First-principles data

| crystal | system | functional | remark | result |
|---|---|---|---|---|
| hydroxylated monoclinic HfO2(-111), with 2.3 terminal OH and 2.3 bridging OH per nm² | C atom (bonded to 3 H and C) of intact adsorbed EtSH, coverage 0.76 per nm² | r2SCAN on r2SCAN+rVV10 geometries | - | Bader charge on C in the ground state 0.04 e; C Bader charge (core-hole state, incl. hole charge) -1.09 e; gain in QTAIM electron population of the adsorbate due to the core hole (exaggerates the charge transfer) 0.11 |
| Ir(111) (clean surface) | C atom (bonded to 3 H and C; C-C 1.53 Å) of intact adsorbed AlEt3, θ = 0.98 nm⁻² | r2SCAN on r2SCAN+rVV10 geometries | partly dissociated, with a bond stretched by over 18% | Bader charge on C in the ground state 0.07 e; C Bader charge (core-hole state, incl. hole charge) -1.09 e; gain in QTAIM electron population of the adsorbate due to the core hole (exaggerates the charge transfer) 0.42 |
| Mo(110) (clean surface) | C atom (bonded to 3 H and O) of intact adsorbed MeOH, θ = 0.89 nm⁻² | r2SCAN on r2SCAN+rVV10 geometries | at best metastable, as a reacted form is lower | Bader charge on C in the ground state 0.39 e; C Bader charge (core-hole state, incl. hole charge) -0.68 e; gain in QTAIM electron population of the adsorbate due to the core hole (exaggerates the charge transfer) 0.46 |
| (101) surface of α-cristobalite SiO₂ with a single-silanol density of 4.9 nm⁻² | C atom (in C9H17N2O3Zr; bonded to H, 2 C and Zr; one of 5 alike) of the adsorbed product of the step O-Zr(C5H5)(NMe2)2* + O3 → O-Zr(C5H5)(NMe2)(NMeCH2-OOOH)* (earlier: ZrCp(NMe2)3 binds at O-H and loses NMe2 as HNMe2), θ = 0.61 nm⁻² | r2SCAN on r2SCAN+rVV10 geometries | the product may have lower forms | Bader charge on C in the ground state -0.24 e; C Bader charge (core-hole state, incl. hole charge) -1.28 e; gain in QTAIM electron population of the adsorbate due to the core hole (exaggerates the charge transfer) 0.11; difference between the highest and lowest initial-state C 1s shifts of like atoms 0.09 eV |
| clean MgO(100) slab | C atom (bonded to 3 H and C; one of 4 alike) of intact adsorbed Zr(NEtMe)4, θ = 0.71 nm⁻² | r2SCAN on r2SCAN+rVV10 geometries | - | Bader charge on C in the ground state 0.02 e; C Bader charge (core-hole state, incl. hole charge) -1.10 e; gain in QTAIM electron population of the adsorbate due to the core hole (exaggerates the charge transfer) 0.11; difference between the highest and lowest initial-state C 1s shifts of like atoms 0.32 eV |
| hydroxylated wurtzite ZnO(0001), with 5.6 bridging OH per nm² | C atom (bonded to 3 H and O) of intact adsorbed MeOH, coverage 0.92 per nm² | r2SCAN on r2SCAN+rVV10 geometries | the slab has an unscreened polarization field; a bond of the surface opens | Bader charge on C in the ground state 0.51 e; C Bader charge (core-hole state, incl. hole charge) -0.59 e; gain in QTAIM electron population of the adsorbate due to the core hole (exaggerates the charge transfer) 0.15 |
| clean (0001) face of Al₂O₃ in the alpha phase | C atom (bonded to 3 H and C; one of 4 alike) of intact adsorbed Si(OEt)4, θ = 0.73 nm⁻² | r2SCAN on r2SCAN+rVV10 geometries | - | Bader charge on C in the ground state 0.05 e; C Bader charge (core-hole state, incl. hole charge) -1.11 e; gain in QTAIM electron population of the adsorbate due to the core hole (exaggerates the charge transfer) 0.07; difference between the highest and lowest initial-state C 1s shifts of like atoms 0.69 eV |
| bare RuAl(110) | C atom (bonded to H and 2 C, and to Ru of the surface; one of 2 alike) of intact adsorbed thiophene, coverage 1.00 per nm² | r2SCAN on r2SCAN+rVV10 geometries | at best metastable, as a reacted form is lower | Bader charge on C in the ground state -0.07 e; C Bader charge (core-hole state, incl. hole charge) -1.18 e; gain in QTAIM electron population of the adsorbate due to the core hole (exaggerates the charge transfer) 0.89; difference between the highest and lowest initial-state C 1s shifts of like atoms 0.13 eV |
| clean TiN(100) slab | C atom (bonded to O and W; one of 5 alike) of intact adsorbed W(CO)6, θ = 0.86 nm⁻² | r2SCAN on r2SCAN+rVV10 geometries | - | Bader charge on C in the ground state 0.91 e; difference between the highest and lowest initial-state C 1s shifts of like atoms 0.21 eV |
| bare NiSi(010), in the setting Pnma, whose b is the shortest axis | C atom (bonded to 2 C and O, and to Ni of the surface) of intact adsorbed hexafluoroacetylacetone (enol), coverage 0.89 per nm² | r2SCAN on r2SCAN+rVV10 geometries | the thin slab distorts; the surface is metastable, as it has a lower form | Bader charge on C in the ground state 0.35 e; C Bader charge (core-hole state, incl. hole charge) -0.61 e; gain in QTAIM electron population of the adsorbate due to the core hole (exaggerates the charge transfer) 0.80 |
| bare amorphous InGaZnO4 | C atom (in CH3; bonded to 3 H, and to Ga of the surface) of the adsorbed product of the step AlMe2* → AlMe* + Me* (earlier: AlMe3 monomer dissociates at its bond to Me), coverage 0.86 per nm² | r2SCAN on r2SCAN+rVV10 geometries | one small patch, and a learned potential made the glass; the product may have lower forms | Bader charge on C in the ground state -0.44 e; C Bader charge (core-hole state, incl. hole charge) -1.21 e; gain in QTAIM electron population of the adsorbate due to the core hole (exaggerates the charge transfer) 0.39 |
| Cu(111) (clean surface) | C atom (in CO; bonded to O, and to 3 Cu of the surface) of reacted Fe(CO)5 (split into C4FeO4 (on Cu) and CO (on Cu)), θ = 1.14 nm⁻² | r2SCAN on r2SCAN+rVV10 geometries | other products may be lower | Bader charge on C in the ground state 0.73 e; C Bader charge (core-hole state, incl. hole charge) 0.04 e; gain in QTAIM electron population of the adsorbate due to the core hole (exaggerates the charge transfer) 1.17 |
| amorphous SiO₂ film with TiN(001) top and bottom electrodes and 1.7 × 10¹⁴ cm⁻² of extra oxygen | added C atom (bonded to 3 Si at 1.74 to 1.81 Å; 2.7 Å into the amorphous SiO2 from the electrode's outer plane) at C on O's site (2.7 Å into the amorphous SiO2 from the electrode's outer plane) in a stack | DFT-r2SCAN | one small model of the interface; atoms move off their sites | Bader charge on C in the ground state -2.82 e; electron gain on the core-hole atom in bands within about 1 eV of the Fermi level -0.01 |
| gaseous tris(acetylacetonato)aluminium (Al(acac)3) | C atom (bonded to 3 H and C; one of 6 alike), molecule in isolation | r2SCAN on r2SCAN+rVV10 geometries | - | Bader charge on C in the ground state 0.00 e; C Bader charge (core-hole state, incl. hole charge) -1.14 e |
| Ru(0001) with one hcp-bound O atom per four top-layer Ru atoms (2×2 periodicity) | C atom (bonded to 2 C and S) of intact adsorbed PhSH, θ = 0.99 nm⁻² | r2SCAN on r2SCAN+rVV10 geometries | at best metastable, as a reacted form is lower | Bader charge on C in the ground state -0.27 e; C Bader charge (core-hole state, incl. hole charge) -1.25 e; gain in QTAIM electron population of the adsorbate due to the core hole (exaggerates the charge transfer) 0.63 |
| bare W(110) | C atom (in C10H9ClHf; bonded to H, 2 C and Hf; one of 7 alike) of reacted HfCp2Cl2 (split into C10H9ClHf (on W), H (on W) and Cl (on W)), coverage 0.88 per nm² | r2SCAN on r2SCAN+rVV10 geometries | other products may be lower; a charge-transfer final state, so the main line may lie higher | C Bader charge (core-hole state, incl. hole charge) -1.29 e; gain in QTAIM electron population of the adsorbate due to the core hole (exaggerates the charge transfer) 0.80 |
| bare CoSi2(111), ending in a Si-Co-Si trilayer | C atom (bonded to 3 H and C; one of 3 alike) of intact adsorbed tBuNH2, coverage 0.91 per nm² | r2SCAN on r2SCAN+rVV10 geometries | - | Bader charge on C in the ground state -0.01 e; difference between the highest and lowest initial-state C 1s shifts of like atoms 0.38 eV |
| metal-insulator-metal stack (monoclinic HfO₂(001), Ti₃AlC(001) electrodes) | C atom (bonded to 6 Ti at 2.02 to 2.10 Å; 2.9 Å from the defect's centre; 2.0 Å into the electrode from the electrode's outer plane) at interstitial H (4.1 Å into the electrode from the electrode's outer plane) in a stack | DFT-r2SCAN | one small model of the interface; the stack's own moments are left out | Bader charge on C in the ground state -2.29 e |
| Si₃N₄(0001) (β phase, NH₂: 6.0 nm⁻², NH: 6.0 nm⁻²) | C atom (in C6H18HfN3; bonded to 3 H and N; one of 6 alike) of the adsorbed product of the step N-H* + HfCp(NMe2)3 → N-Hf(NMe2)3* + CpH, θ = 0.67 nm⁻² | r2SCAN on r2SCAN+rVV10 geometries | the product may have lower forms | Bader charge on C in the ground state 0.36 e; C Bader charge (core-hole state, incl. hole charge) -0.77 e; gain in QTAIM electron population of the adsorbate due to the core hole (exaggerates the charge transfer) 0.11; difference between the highest and lowest initial-state C 1s shifts of like atoms 0.40 eV |
| bare Rh(111) | C atom (bonded to 2 H and 2 C; C-C 1.51 to 1.52 Å) of intact adsorbed BuSH, coverage 1.01 per nm² | r2SCAN on r2SCAN+rVV10 geometries | at best metastable, as a reacted form is lower | Bader charge on C in the ground state 0.00 e; C Bader charge (core-hole state, incl. hole charge) -1.08 e; gain in QTAIM electron population of the adsorbate due to the core hole (exaggerates the charge transfer) 0.49 |
| H-terminated Si₀.₅Ge₀.₅(100)-(2×1) (one H per dimer atom) | C atom (in CH3; bonded to 3 H, and to Si of the surface) of reacted GaMe3 (split into C2H6Ga (on Ge) and CH3 (on Si)), θ = 0.82 nm⁻² | r2SCAN on r2SCAN+rVV10 geometries | one random arrangement of the alloy; other products may be lower | Bader charge on C in the ground state -0.67 e; C Bader charge (core-hole state, incl. hole charge) -1.39 e; gain in QTAIM electron population of the adsorbate due to the core hole (exaggerates the charge transfer) 0.30 |
| gaseous trichloro(propyl)silane (Si(nPr)Cl3) | C atom (bonded to 2 H and 2 C), isolated molecule | r2SCAN on r2SCAN+rVV10 geometries | - | Bader charge on C in the ground state 0.07 e; C Bader charge (core-hole state, incl. hole charge) -1.06 e |
| gaseous dicarbonyl(cyclopentadienyl)cobalt (CoCp(CO)2) | C atom (bonded to H, 2 C and Co; one of 5 alike), molecule in isolation | r2SCAN on r2SCAN+rVV10 geometries | - | Bader charge on C in the ground state -0.14 e; C Bader charge (core-hole state, incl. hole charge) -1.24 e; difference between the highest and lowest initial-state C 1s shifts of like atoms 0.25 eV |